Simulation summary

Within rev-vdW-DF2, As₂Te₅ (Fdd2, no. 43) (remark: doubtful: it includes the strain energy of another functional's geometry) is found to have a formation energy from the elements of 0.17 eV per atom. Within DFT-LDA, Na2SnZrSe4 (P2/m) is found to have a formation energy from the elements of -1.15 eV per atom. Within DFT-LDA, ordered Ga₂Se₁.₅S₀.₅Te (Cm, no. 8) is found to have a formation energy from the elements of -0.52 eV per atom. ordered Zn₀.₅Cd₀.₅Cl₂ (P222₁, no. 17) was studied in OFR2 (remark: doubtful: it includes the strain energy of another functional's geometry), where its formation energy from the elements equals -1.20 eV per atom.